DFT results

Ti8Ir2AgAu (space group I4/mmm) / LDA (remark: doubtful: it includes the strain energy of another functional's geometry) / enthalpy of formation -0.46 eV atom⁻¹
TiMnPtAl (space group F-43m) / r²SCAN+rVV10 / enthalpy of formation -0.73 eV atom⁻¹
ordered InP0.75As0.25 (space group R3m, No. 160) / r²SCAN / enthalpy of formation -0.38 eV atom⁻¹
Ca3Ba3As4P2 (space group R32, No. 155) / r²SCAN+rVV10 (remark: doubtful: it includes the strain energy of another functional's geometry) / enthalpy of formation -1.27 eV atom⁻¹
Al2Ga8N4As3P3 (space group Pm, No. 6) / mBEEF (remark: doubtful: it includes the strain energy of another functional's geometry) / enthalpy of formation -0.29 eV atom⁻¹
InSb5Te9 (space group P31m, No. 157) / mBEEF (remark: doubtful: it includes the strain energy of another functional's geometry) / enthalpy of formation -0.14 eV atom⁻¹
ordered Sr0.5Ca0.5Ag (space group P4/mmm, No. 123) / OFR2 (remark: doubtful: it includes the strain energy of another functional's geometry) / enthalpy of formation -0.22 eV atom⁻¹
AuAgCs2Br5Cl (space group Fmm2, No. 42) / optB88-vdW / enthalpy of formation -1.42 eV atom⁻¹
Zn3AuPt2Y3 (space group P-62m, No. 189) / r²SCAN / enthalpy of formation -0.95 eV atom⁻¹
NaRhSe2 (space group R3m) / HSE06 (remark: doubtful: it includes the strain energy of another functional's geometry) / enthalpy of formation -0.90 eV atom⁻¹
InZn2LaMg (space group I-4m2, No. 119) / PET-MAD-S 1.6 (machine-learned potential) / enthalpy of formation -0.46 eV atom⁻¹
Cu4NaSe4 (space group P-3m1, No. 164) / PBEsol / enthalpy of formation -0.30 eV atom⁻¹
InKF3 (space group R-3, No. 148) / SevenNet-l3i5 (machine-learned potential) / enthalpy of formation -2.55 eV atom⁻¹
Cs4CuNi3As4 (space group P1) / HSE06 (remark: doubtful: it includes the strain energy of another functional's geometry) / enthalpy of formation -0.36 eV atom⁻¹
Ag3AuGeSb3 (space group P4/mmm) / rMS-RPBEl (remark: doubtful: it includes the strain energy of another functional's geometry) / enthalpy of formation 0.14 eV atom⁻¹
CuY5Te4 (space group I4/m, No. 87) / r²SCAN / enthalpy of formation -1.31 eV atom⁻¹
SnHgCa (space group P63mc, No. 186) / BEEF-vdW (remark: doubtful: it includes the strain energy of another functional's geometry) / enthalpy of formation -0.39 eV atom⁻¹
PbSn4Se5S (space group C2/m, No. 12) / PBEsol / enthalpy of formation -0.40 eV atom⁻¹
Cu2AgInCo (space group Cmcm, No. 63) / r²SCAN / enthalpy of formation 0.11 eV atom⁻¹
RuHfPb2O6 (space group I4/m, No. 87) / r²SCAN / enthalpy of formation -1.94 eV atom⁻¹
Pd5Al2 (space group C2/c) / BEEF-vdW (remark: doubtful: it includes the strain energy of another functional's geometry) / enthalpy of formation -0.64 eV atom⁻¹
Zn3MgCu4Au (space group Fmm2, No. 42) / WC (remark: doubtful: it includes the strain energy of another functional's geometry) / enthalpy of formation -0.14 eV atom⁻¹
HfSiO4 (space group I41/amd, No. 141) / PBEsol / enthalpy of formation -3.32 eV atom⁻¹; vs experiment: formation enthalpy = -2050.6 kJ/mol (hafnon (zircon structure), 298 K, drop solution calorimetry)
SnSr2O2S2 (space group C2/m, No. 12) / r²SCAN / enthalpy of formation -2.16 eV atom⁻¹